First-principles data

Task: estimate the LDA result for Rh10SnPb in C2/m.
Answer: DOS within ~0.4 eV of E$_F$ 1.190 states/eV per atom

Task: estimate the BEEF-vdW result for Zr$_2$AgCu in P4mm.
Answer: DOS within ~0.4 eV of E$_F$ 0.581 states/eV per atom

Q: What does PBEsol give for PdPt$_2$As$_2$ in R-3m (constrained to the PdPt$_2$Sb$_2$ lattice)?
A: The softest optical mode frequency at q = 0 (negative if unstable) is -56.59 cm-1.

Task: estimate the DD-PBE0 result for SrBaNBr in R-3m.
Answer: theoretical band gap E$_g$ 2.9 eV